Task: estimate the SCAN result for a neutral hafnium vacancy (V_Hf) in Sr2HfTiO6 (I4/m) (40 atoms per supercell).
Answer: net spin moment of the cell 4 μB and largest spin moment on one atom 0.404 μB

Task: estimate the revPBE result for neutral aluminum on the antimony site (Al_Sb) (site 2 of 2) in Al2Ga2AsPSb2 (Pm) (32 atoms per supercell) (remark: doubtful).
Answer: net spin moment of the cell 0.303 μB and largest spin moment on one atom 0.025 μB

Q: What does PBEsol give for a neutral O vacancy (site 7 of 8) in Ti3VO8 (P1) (36-atom cell)?
A: The net spin moment of the cell is 5 μB and the largest spin moment on one atom is 1.059 μB.

Q: What does LDA give for a phosphorus-on-oxygen substitution (P_O) in ZrO2 (P42/nmc) (site fraction 1/16)?
A: The net spin moment of the cell is 0.998 μB and the largest spin moment on one atom is 0.264 μB.